When a Ti atom (bonded to 4 Br, and to 2 O of the surface) of intact adsorbed TiBr4 on am-Al₂O₃ with a surface OH concentration of 7.2 per nm² (coverage 0.90 per nm²) is calculated with r2SCAN ΔSCF on r2SCAN+rVV10 geometries (remark: not checked against measurements; one small patch, and a learned potential made the glass; the surface is metastable, as it has a lower form; partly dissociated, with a bond stretched by over 18%; a bond of the surface opens; less sure for a transition metal in a compound), the initial-state part of the Ti 2p3/2 shift (relative to Ti bonded to 4 Br in gaseous TiBr4) is -0.46 eV.
When the gas-phase reaction e + TeBr₃ → TeBr₂ + Br⁺ + 2e is calculated with r2SCAN-D4//ωB97X-D3(BJ) (remark: not checked against measurements), the thermochemical threshold energy at 0 K is 13.28 eV.
When the gas-phase dissociation HfCp2Cl2 → HfCpCl2 + Cp is calculated with PBE0-D3(BJ)//ωB97X-D3(BJ) (remark: not checked against measurements), the bond dissociation energy at 0 K is 3.87 eV.
When an ordered monolayer of the phosphonic acid C8H19O3P (R-PO(OH)2 → RPO3H* + ½ H2, R = octyl) on bare (0001)-oriented cobalt surface (3.81 molecules per nm², 1 per cell) is calculated with r2SCAN+rVV10 on rev-vdW-DF2 geometries (remark: this kind of calculation missed its lab check; such changes were mostly too negative), the change in work function on coating is -1.55 eV.
When a surface O atom (bonded to 2 H and Zn; donating an H bond to F, donating an H bond to O; 0.6 Å above the adsorbate-free surface's top heavy atom) beside reacted HF (split into F (on Zn) and H (on O)) on (0001)-oriented wurtzite-phase ZnO, surface-hydroxylated to 5.6 bridging OH groups/nm² (coverage 0.92 per nm²) is calculated with r2SCAN ΔSCF on r2SCAN+rVV10 geometries (remark: its lab check passed, but had no case like this; the slab has an unscreened polarization field; other products may be lower), the final-state (screening) part of the O 1s shift (relative to the substrate's own line) is 1.82 eV.
We ran DFT-LDA on polar orthorhombic (Pca21) ZrO₂ with Ce on 6.25% of the cation sites (clamped to the polar phase's (001) plane at -3% biaxial strain, in its own lowest orientation, one quasi-random Zr30Ce2O64 cell) (remark: not checked against measurements) and found that its energy relative to the polar Pca21 film is -62.2 meV per formula unit.
We ran r2SCAN molecular dynamics on the Ge primary knock-on atom (PKA) in ordered Si₀.₅Ge₀.₅ (F4̄3m, #216) (bonded to 4 Si, 144-atom cell at 0 K, kicked along [-0.08 -1 -0.75], 33° from pointing at a bonded neighbour, on a line that passes 0.6 Å from the Ge atom 3.9 Å ahead, one trajectory after a recoil of 17.2 eV) and found that its potential energy over the perfect crystal's (at 663.88 fs) is 6.86 eV.
We ran r2SCAN on PBEsol geometries on randomly placed Si atoms on Pd sites in Pd2Si (P-62m) (3.2 per 100 lattice sites, or 5% of the Pd sites) (remark: a cell changed shape, which a film might not allow) and found that its density of states at the Fermi level is 0.18 states/(eV atom).
We ran transition-state theory on rev-vdW-DF2//r2SCAN+rVV10 on the reaction O-[C3H9Si]* + MoO2Cl2 → O-MoO2Cl* + [C3H9Si]Cl at a full inhibitor layer of (diethylamino)trimethylsilane (bound by SiMe3(NEt2) + H* → SiC3H9* + C4H11N; 2.8 per nm²), less one molecule per cell, on amorphous SiO₂ film surface with an areal OH density of 4.1/nm² (1.45 nm² cell, gas at 10 Pa) (remark: not checked against measurements; one patch of a glass that a learned potential made; the slab has a lower form; with estimated vibrations) and found that its log10 of the rate constant of the reaction from the adsorbed state in s⁻¹ (400 °C) is 1.2.
We ran rev-vdW-DF2//r2SCAN+rVV10 on the reaction HBr(g) → HBr(surface, split or whole) on HBr/In₂O₃(111) (bixbyite phase, coverage 5.1 nm⁻², clean starting surface) (1.78 nm² cell) (remark: not checked against measurements; a rebuilt layer, which a real surface needn't reach) and found that its mean reaction energy (from zero up to this coverage) is -1.74 eV and its mean reaction energy (from 3.4 per nm² up to this coverage) is -1.26 eV.
We ran rev-vdW-DF2 on (2,4-dimethylpentadienyl)(ethylcyclopentadienyl)ruthenium adsorbed on TiN(111), with a full layer of NH in the places of the next N (coverage 1.08 per nm², intact) (remark: not checked against measurements; an idealized termination) and found that its adsorption energy (negative if bound) is -0.78 eV.
When a substitutional W impurity at the Ga site (W_Ga) in indium gallium zinc oxide (InGaZnO₄) (P2/m, #10) (with its cations ordered, net spin 0 μB at charge +3 and 1 μB at charge +2) is calculated with DD-r2SCAN + one-dimensional multiphonon theory with HSE06 coupling (remark: from an extrapolated curve; other routes probably dominate; such values missed their lab check badly, and real capture can be far faster), the direct multiphonon capture cross-section at 300 K (electron capture at charge +3) is 8.3e-16 cm².
When the reaction CH₃C(CH)N* + O* → CH₂C(CH)N* + OH* on the Mo(111) surface is calculated with r2SCAN+rVV10//rev-vdW-DF2 (remark: not checked against measurements), the reaction energy (each species adsorbed separately) is 0.63 eV.
When a (001)-oriented surface of Rh₂Si (Pnma, #62) (outer planes as cut: Si/Rh/Rh/Si at depths of 0.0/0.3/1.3/1.6 Å, axes: 5.5 × 3.9 × 7.4 Å) is calculated with RPBE//rev-vdW-DF2 (remark: not checked against measurements), the surface energy (at mid-range chemical potentials) is 1.9 J/m².
When the aqueous conversion of [MoF5(H2O)] (octahedral, doublet) to [MoF5(H2O)2] (capped trigonal prismatic, doublet) (balanced by liquid water) is calculated with LC-ωPBE-D3(BJ)/SMD//B3LYP-D4 with no outer waters (remark: not checked against measurements), the standard Gibbs energy change at 25 °C is 37.1 kJ/mol.
We ran r2SCAN+rVV10 on an S vacancy near the interface of amorphous HfO₂ on monolayer MoS₂ (1.5 Å into the monolayer MoS2 from interface 1, total charge 0, reaction: the S vacancy + H2 → 2 H on its cations) (remark: one path at one site in one model; a lower spin state wasn't relaxed; not checked against measurements) and found that its forward barrier is 0.44 eV and its reverse barrier is 0.87 eV.
When the aqueous conversion of [WO2(C2H4NO2)(C2H5NO2)(OH)] (distorted octahedral, singlet, ligand bound by 1 amine N and 2 carboxyl O, protonated at amine N) to [WO2(C2H4NO2)2] (octahedral, singlet, ligand bound by 2 amine N and 2 carboxyl O) (balanced by liquid water; ligand, in any protonation state: glycinate) is calculated with ωB97M-V/SMD//B3LYP-D4 with no outer waters (remark: not checked against measurements), the standard Gibbs energy change at 25 °C is 10.4 kJ/mol.
We ran r2SCAN-D4//PBE0-D3(BJ) on the gas-phase reaction Ti(OiPr)4 → Ti(OiPr)3 + OiPr (remark: not checked against measurements) and found that its bond dissociation enthalpy at 298 K is 409.2 kJ/mol.
We ran r2SCAN meta-GGA on an O atom (bonded to 4 In; 2.82 Å from the defect) at an O vacancy (charge +2; the missing O was bonded to 3 In and 1 Ga; nearest metals Ga at 2.1 Å, In at 2.5 Å, In at 2.5 Å, In at 2.7 Å and In at 3.3 Å) in amorphous multicomponent oxide with In, Ga and Zn cations in a mole ratio of 3:1:1 (remark: such values missed their lab check; a learned potential made the glass) and found that its quadrupole coupling C_Q of ¹⁷O is 3.59 MHz and its field-gradient asymmetry η is 0.77.
We ran B2GP-PLYP-D3(BJ)//ωB97X-D3(BJ) on the gas-phase dissociative ionization e⁻ + PH2(OEt) → PH(OEt) + H⁺ + 2 e⁻ (remark: not checked against measurements) and found that its thermochemical threshold energy at 0 K is 16.78 eV.
When the gas-phase reaction e + CClBrI₂ → CClI₂ + Br⁺ + 2e is calculated with ωB97M-V//ωB97X-D3(BJ), the thermochemical threshold energy at 0 K is 13.87 eV.
When interstitial F at the (101) twin boundary in MnP-type NiSi (one solute atom per 1.01 nm²) is calculated with RPBE (remark: not checked against measurements), the segregation energy from an interstitial site in bulk NiSi (negative if bound) (most stable site) is -1.81 eV.
We ran CCSD(T)//ωB97X-D3(BJ) on the gas-phase DEA reaction SiF₂ClI + e⁻ → SiF₂I + Cl⁻ (remark: not checked against measurements) and found that its thermochemical threshold energy at 0 K is 1.26 eV.
When the surface reaction SiBr₃Cl(ads) → SiBr₃(ads) + Cl(ads) on C49-TiSi₂(021) with Si termination (lattice parameters a < c < b) is calculated with rev-vdW-DF2, the Cl-Si distance in the transition state (breaking bond) is 2.31 Å, the magnitude of the transition state's imaginary frequency (rigid slab) is 71 cm-1, the net Bader charge on the adsorbate in the transition state is -0.41 e and the zero-point correction to the forward barrier is -0.03 eV.